Simulation summary

ZnO doped to 10^17 cm⁻³ with sodium, grown at 1000 °C in 10^0 bar of hydrogen with the anion chemical potential a fraction 1 of the way from the anion-poor to the anion-rich limit, and subsequently annealed at 900 °C; our DFT code (r2SCAN) (remark: hydrogen from H2 or its compound with the anion, whichever gives it the lower chemical potential); EF (T = 300 K): 0.214 eV; acceptor binding energy: 0.234 eV; decimal logarithm of the solubility in atoms per cubic centimetre: 20.62; supersaturation of the dopant: -1.46 eV
cubic GaN with 30% cubic AlN, doped with 10^16.5 cm⁻³ Mg and 10^15 cm⁻³ P, grown at 1400 °C with anion share 1 and 10^−1 bar of hydrogen, annealed at 800 °C; our DFT code (r2SCAN) (remark: hydrogen from H2 or its compound with the anion, whichever gives it the lower chemical potential); EF (T = 300 K): 0.231 eV
GeO2 doped to 10^16 cm⁻³ with gallium, grown at 900 °C in 10^−0.5 bar of hydrogen with the anion chemical potential a fraction 1 of the way from the anion-poor to the anion-rich limit, and subsequently annealed at 900 °C; our DFT code (r2SCAN) (remark: hydrogen from H2 or its compound with the anion, whichever gives it the lower chemical potential); EF (T = 300 K): 0.217 eV; acceptor binding energy: 0.112 eV; decimal logarithm of the solubility in atoms per cubic centimetre: 20.20
GaN, doped with 10^16.5 cm⁻³ Mg, grown at 650 °C with anion share 1 and 10^0 bar of hydrogen, annealed at 650 °C; our DFT code (r2SCAN) (remark: hydrogen from H2 or its compound with the anion, whichever gives it the lower chemical potential); EF (T = 300 K): 0.230 eV; acceptor binding energy: 0.218 eV
c-AlN with 10^15 cm⁻³ of Mg incorporated during growth (1300 °C, anion share 1, 10^−1 bar hydrogen) and a subsequent anneal at 1100 °C; our DFT code (r2SCAN) (remark: hydrogen from H2 or its compound with the anion, whichever gives it the lower chemical potential); EF (T = 300 K): 0.342 eV; supersaturation of the dopant: -2.09 eV
GeO2 with 45% SnO2, doped with 10^18.3 cm⁻³ Ga, grown at 1000 °C with anion share 0.9 and 10^0 bar of hydrogen; VASP (PBEsol with hybrid band edges) (remark: hydrogen from H2 or its compound with the anion, whichever gives it the lower chemical potential); EF (T = 300 K): 0.875 eV; decimal logarithm of the compensation charge density in cm⁻³: 18.26; decimal logarithm of the solubility in atoms per cubic centimetre: 18.26; supersaturation of the dopant: 0.0191 eV
Ga2O3, doped with 10^15 cm⁻³ Mg, grown at 800 °C with anion share 1; our DFT code (r2SCAN); EF (T = 300 K): 0.380 eV; acceptor binding energy: 0.385 eV
ZnO doped to 10^15 cm⁻³ with silver, grown at 500 °C in 10^−1 bar of hydrogen with the anion chemical potential a fraction 1 of the way from the anion-poor to the anion-rich limit, and subsequently annealed at 500 °C; VASP (PBEsol with hybrid band edges) (remark: hydrogen from H2 or its compound with the anion, whichever gives it the lower chemical potential); EF (T = 300 K): 1.70 eV; acceptor binding energy: 1.80 eV; decimal logarithm of the compensation charge density in cm⁻³: 12.76; decimal logarithm of the solubility in atoms per cubic centimetre: 14.12; supersaturation of the dopant: 0.137 eV